At the LAK + defect scattering theory level, a F substitutional in Rh (Fm-3m, #225) shows a residual resistivity in the dilute limit of 3.69 μΩ cm per at.%.
According to LAK on r2SCAN geometries, a Ga atom (neighbours O at 1.83, 1.85, 1.90 and 1.90 Å; nearest metal Zn at 3.01 Å; 4.36 Å from the defect) at an O vacancy (charge +1; the missing O was bonded to 2 In, 1 Ga and 1 Zn; nearest metals In at 2.0 Å, Zn at 2.2 Å, Ga at 2.3 Å, In at 2.8 Å and Zn at 3.2 Å) in a-InGaZnO4 (remark: a learned potential made the glass; it may ionize in a larger cell; this form is never the stable one in HSE06) has a net s spin on the atom (in its PAW sphere) of 0.007 electrons, a net p spin on the atom (in its PAW sphere) of 0.006 electrons and a net d spin on the atom (in its PAW sphere) of 0.001 electrons.
At the r2SCAN+rVV10 level, the etch step *WOF2 + *F → WOF3(g) (the W is an adatom, and takes F from the terrace) on W(110) with 3.5 F/nm² on the terrace (in-plane supercell area: 1.13 nm2) shows a Bader charge of the reacting F atom at the transition state of -0.72 e.
At the DFT-r2SCAN level, B at the Be position next to Li at the Be position in bromellite (BeO) (charge 0, Cs symmetry, atom: the defect's B, with 4 O as neighbours) shows a single-atom (Einstein) wavenumber (stiffest axis, with all other atoms held) of 902 cm-1, a single-atom (Einstein) wavenumber (middle axis, with all other atoms held) of 811 cm-1 and a single-atom (Einstein) wavenumber (softest axis, with all other atoms held) of 795 cm-1.